Simulation summary

With r2SCAN+rVV10, we obtain for the Re$_{2}$B$_{3}$(10$\bar{1}$1) surface (R$\bar{3}$m) a workfunction of 4.94 eV.

As measured, TaC (Fm-3m) has a work function of 3.93 eV (298 K). With DFT-r2SCAN, we obtain for the (10-12) surface of TaC (P63/mmc) a workfunction of 3.68 eV.

With DFT-r2SCAN, we obtain for the Be$_{2}$Si(331) surface (Fm$\bar{3}$m) a workfunction of 4.41 eV.

With r2SCAN+rVV10, we obtain for the TiZrSc(11$\bar{2}$0) surface (P$\bar{6}$m2) a workfunction of 4.05 eV.

With DFT-r2SCAN, we obtain for the pyrite-type palladium disulfide(100) surface a workfunction of 5.18 eV.

Experiment gives Pt2Si (I4/mmm) a work function of 5.6 eV. With DFT-r2SCAN, we obtain for the (112) surface of Pt2Si (I4/mmm) a workfunction of 5.25 eV.

With DFT-r2SCAN, we obtain for the ZrLu$_{2}$N$_{3}$(110) surface (I4/mmm) a workfunction of 1.89 eV.

With DFT-r2SCAN, we obtain for the Nb$_{2}$YN$_{4}$(130) surface (Cmcm) a workfunction of 2.69 eV.

With DFT-r2SCAN, we obtain for the ScGe$_{3}$(111) surface (Pm$\bar{3}$m) a workfunction of 4.10 eV.

With DFT-PBEsol, we obtain for the TcMo$_{2}$Ge(221) surface (P4$_{2}$/mmc) a workfunction of 4.33 eV.

Calculations on the Th$_{2}$Al$_{3}$La$_{2}$Si$_{3}$O$_{5}$(01$\bar{1}$8) surface (R$\bar{3}$m) with DFT-r2SCAN yield a workfunction of 3.49 eV.

With r2SCAN+rVV10, we obtain for the Ru$_{3}$YB$_{2}$(11$\bar{2}$1) surface (P6/mmm) a workfunction of 4.16 eV.

Calculations on the RhAlSr$_{2}$O$_{6}$(110) surface (Fm$\bar{3}$m) with DFT-r2SCAN yield a workfunction of 5.72 eV.

Calculations on the (102) surface plane of iron palladium (FePd) (P4/nmm) with DFT-r2SCAN yield a workfunction of 4.63 eV.

With DFT-r2SCAN, we obtain for the RuRe$_{3}$Y$_{2}$(10$\bar{1}$2) surface (P6$_{3}$/mmc) a workfunction of 3.38 eV.

With DFT (LDA), we obtain for the CdHg$_{2}$Er(110) surface (Fm$\bar{3}$m) a workfunction of 4.39 eV.

With DFT-r2SCAN, we obtain for the Cu$_{4}$LaP$_{3}$(113) surface (P4/nmm) a workfunction of 3.97 eV.

Calculations on the BiHf(001) surface (P4/nmm) with r2SCAN+D4 yield a workfunction of 4.47 eV.

Calculations on the Na$_{4}$Cs$_{4}$Sb(101) surface (I4/m) with DFT-r2SCAN yield a workfunction of 1.98 eV.

With DFT-r2SCAN, we obtain for the GaGe$_{2}$(103) surface (I4$_{1}$/amd) a workfunction of 4.21 eV.

Calculations on the Au$_{3}$Zr(001) surface (Pmmn) with r2SCAN+rVV10 yield a workfunction of 4.64 eV.

With DFT-r2SCAN, we obtain for the ReBiO$_{4}$(041) surface (Cmcm) a workfunction of 4.06 eV.

When TiO (phase not stated) is measured, the work function is 4.7 eV (photoemission spectroscopy). Calculations on the alpha-titanium monoxide(010) surface (C2/m) with DFT-PBEsol yield a workfunction of 2.83 eV.

With DFT-r2SCAN, we obtain for the NiMoB$_{2}$(102) surface (Pnma) (non-spin-polarized) a workfunction of 4.14 eV.